Simulation summary

Within r2SCAN+rVV10, TiN(111), with a full layer of O in the places of the next N, after adsorbing 12.9 Cl per nm² (0.93 nm² cell) (remark: a rebuilt layer, which a real surface needn't reach; from a provisional projection) is found to have a mean ICOHP of the intact back bonds to N, O before the modification (surface Ti bonded to 1 Cl of the added atoms) of -3.49 eV and a mean ICOHP of the intact back bonds to N, O after the modification (surface Ti bonded to 1 Cl of the added atoms) of -3.35 eV.